{"formula": "RuCu5", "sg": "Cmmm", "case": "5 GPa", "xc": "r²SCAN", "bulk modulus [GPa]": 209}
{"formula": "MgTiIrAl", "sg": "F-43m", "xc": "PET-OMat-S (machine-learned potential)", "bulk modulus [GPa]": 149}
{"formula": "K3AsP2", "sg": "C2/c", "case": "under uniaxial strain of +0.8% in the [100] direction", "xc": "vdW-DF", "theoretical lowest direct bandgap [eV]": 0.677}
{"formula": "C7H9N", "sg": "C2/c", "case": "at 3 GPa", "xc": "HSE06+D3", "theoretical electronic band gap [eV]": 4.44}
{"formula": "Ag2PbSiO4", "sg": "I-4", "case": "16 GPa", "xc": "PBE0", "theoretical lowest direct bandgap [eV]": 3.199}
{"formula": "C9H5N", "sg": "P-1", "case": "1 GPa", "xc": "HSE06+D3(BJ)", "remark": "doubtful", "m_e* [m_0]": 2.05}
{"formula": "Fe6AlGaSi4", "sg": "P6/mmm", "xc": "DFT-LDA", "remark": "doubtful: it includes the strain energy of another functional's geometry", "enthalpy of formation [eV per atom]": -0.33}
{"formula": "LaB6", "sg": "Pm-3m", "case": "on the lattice of CaB6", "xc": "PET-OMat-S (machine-learned potential)", "longitudinal wave speed c_L in a polycrystal [km/s]": 8.415, "shear sound speed (polycrystalline) [km/s]": 5.080, "Debye temperature Θ_D from the average sound velocity [K]": 771.6, "observed": "unstrained LaB6 (Pm-3m): Debye temperature = 885 K"}
{"formula": "Mg4CoSTe4", "sg": "I-4", "xc": "mBEEF", "remark": "doubtful: it includes the strain energy of another functional's geometry", "enthalpy of formation [eV per atom]": -0.93}
{"formula": "SrSnSe2", "sg": "Pmc21", "xc": "GLLB-SC", "harmonic mean of the directional hole effective masses [m_0]": 0.152}
{"formula": "NpH3", "sg": "P-3m1", "case": "under biaxial strain of +2.4% in the (0001) plane", "xc": "GGA-PBEsol", "average DOS within approximately ±0.4 eV of the Fermi level [states/eV per atom]": 1.160, "average in-plane stress (tensile positive) [GPa]": 4.678}
{"formula": "Bi2FeScO6", "sg": "P4/mmm", "xc": "SCAN", "spin polarization P close to the Fermi level [%]": -82.51}
{"formula": "ScPt6Ag", "sg": "P4/mmm", "case": "-0.8% biaxial strain in the (001) plane", "xc": "r2SCAN+SOC", "average DOS within approximately ±0.2 eV of the Fermi level [states/eV per atom]": 0.914, "E_strain [meV per atom]": 1.722, "average in-plane stress (tensile positive) [GPa]": -2.247}
{"formula": "Al2Ti2O7", "sg": "C2/c", "case": "under uniaxial strain of +1.5% in the [001] direction", "xc": "rigid-ion Morse (force field)", "mean atomic volume [Å³ per atom]": 12.1}
{"formula": "TiCo", "sg": "Pm-3m", "xc": "PBEsol+DMFT", "maximum dynamically screened moment of a d shell in the paramagnetic state [μB]": 0.415, "largest instantaneous d-shell magnetic moment [μB]": 1.624, "quasiparticle mass renormalisation": 1.575}
{"formula": "vacancy-ordered double perovskite Cs2TeI6", "xc": "HSE", "theoretical electronic band gap [eV]": 2.08, "observed": "optical gap = 1.59 eV (approximate, UV-visible diffuse reflectance)"}
{"formula": "C6H2Cl2O4", "sg": "P21/c", "xc": "DFT-LDA", "theoretical lowest direct bandgap [eV]": 0.920}
{"formula": "LiLuNiPb", "sg": "F-43m", "xc": "MS-B86bl", "harmonic mean of the directional hole effective masses [m_0]": 0.223}
{"formula": "Pd2Ge", "sg": "P63/mmc", "xc": "GGA-PBEsol", "enthalpy of formation [eV per atom]": -0.44}
{"formula": "KBaSrO6At", "sg": "F-43m", "xc": "HSE", "enthalpy of formation [eV per atom]": -1.59}
{"formula": "Ba2AgLiTe2F2", "sg": "P-4m2", "xc": "DD-RSH-CAM", "theoretical electronic band gap [eV]": 3.41}
{"formula": "β-cristobalite-type GeO2", "sg": "I-42d", "xc": "B3PW91", "theoretical lowest direct bandgap [eV]": 6.193, "observed": "GeO2 (rutile, P42/mnm): band gap = 4.68 eV"}
{"formula": "Mn2FeCoNi2", "sg": "P3m1", "case": "shear strain of +4.5% between the [11-20] and [1-100] directions", "xc": "SOGGA", "magnetization M [μB per atom]": 2.08}
{"formula": "CaPbTe2", "sg": "P4/mmm", "xc": "QSGW", "theoretical electronic band gap [eV]": 1.60}